DFT results

Compound, Symmetry, Case, Theory, Remark, Result
TbBiCl6, C2, -, r2SCAN+rVV10, -, density 3.95 g/cm³; E_compound − E_competing phases 37 meV per atom
Ca2ScPt7As3 (118) surface, I-4m2, -, r2SCAN+rVV10, -, γ_surf 1.4 J/m^2
CoSi3P3 (10-1) surface, P21, spin polarization neglected, r2SCAN meta-GGA, may be polar, γ_surf 1.5 J/m^2
NbSn, Pnma, -, r2SCAN meta-GGA, -, mean atomic volume 22 Å^3/atom
LaIrSi3, I4mm, Va_{Si}^0 center, r2SCAN meta-GGA, -, E_vac (most electronegative element) 1.83 eV; vacancy-induced change in total magnetic moment 0.00 μ_B
ScAl7N8 (001) surface, Cm, -, "HSE06, as a correction to r2SCAN", from the mean of two faces 1.8 eV apart; about 0.4 eV more on a face of like energy, electron affinity χ calculated with HSE06 0.65 eV; HSE06 ionization potential of the most stable surface 6.01 eV
orthorhombic perovskite BaUO3 (101) surface, -, -, r2SCAN+rVV10, -, γ_surf 0.9 J/m^2
TaMo7, Immm, -, r2SCAN meta-GGA, -, shear modulus of elasticity 121 GPa; modulus of elasticity 314 GPa